When ZnCd5O6 (space group R32) is calculated with hybrid DFT (HSE06) (remark: doubtful: the cell and its end members may not have kept one structure), the enthalpy of mixing ΔH<sub>mix</sub> from the P63/mmc end members CdO and ZnO is 21.71 meV atom⁻¹.